| Compound | System | Method | Remark | Result |
|---|---|---|---|---|
| hydroxylated α-cristobalite SiO2(101) with 4.9 single silanols per nm² | etch step (*O)2SiF2 + CF2(g) → (*O)SiF2-CF2-*O (CF2 inserting into the Si-O back bond; once the site has reacted with 1 HF), in-plane supercell area: 1.63 nm2 | transition-state theory on r²SCAN+rVV10 | this method missed its lab check on barriers | log10 of the reaction rate per free site (s⁻¹) from the gas at 1 Torr and 25 °C -3.2; log10 of the reaction rate per free site (s⁻¹) from the gas at 1 Torr and 250 °C -1.5; log10 of the reaction rate per free site (s⁻¹) from the gas at 1 Torr and 600 °C -0.5; common logarithm of the elementary-step rate constant in s⁻¹ at 25 °C, referenced to the adsorbed state 1.3; common logarithm of the elementary-step rate constant in s⁻¹ at 250 °C, referenced to the adsorbed state 5.4; common logarithm of the elementary-step rate constant in s⁻¹ at 600 °C, referenced to the adsorbed state 7.6 |
| Si(100)-2×1 with the dangling bond of every dimer atom saturated by one F | etch step (*Si)2CF2 + HF(g) → (*Si)CHF2 + *SiF (HF breaking the C-Si back bond; once the site has reacted with 1 F2; C in place of the reacting Si atom), lateral cell size: 1.18 nm² | transition-state theory on RPBE//r²SCAN+rVV10 | r2SCAN+rVV10 missed its lab check on barriers | log10 of the reaction rate per free site in s⁻¹ from the gas phase at 1 Torr and 25 °C -31.9; log10 of the reaction rate per free site in s⁻¹ from the gas phase at 1 Torr and 250 °C -16.9; log10 of the reaction rate per free site in s⁻¹ from the gas phase at 1 Torr and 600 °C -8.8 |